amorphous InGaZnO$_4$ generated with a cooling rate of 3 K/ps, O atom (bonded to 2 In and 1 Ga at 1.81 to 2.15 Å), defect-free, melt-quenched sample 2 by HSE06 on r2SCAN geometries (remark: such values missed their lab check; a learned potential made the glass) => oxygen-17 quadrupolar coupling C_Q 6.09 MHz
amorphous 4:1:1 indium-gallium-zinc oxide, O atom (bonded to 4 In; 3.27 Å from the defect) at interstitial H (charge -1; as H on metal; nearest metals In at 1.8 Å, In at 2.1 Å, Zn at 2.2 Å, Zn at 2.8 Å and Ga at 3.0 Å) by HSE06 on r2SCAN geometries (remark: such values missed their lab check; a learned potential made the glass; the structure isn't a minimum in HSE06; usually not the lowest form at this charge) => oxygen-17 quadrupolar coupling C_Q -2.79 MHz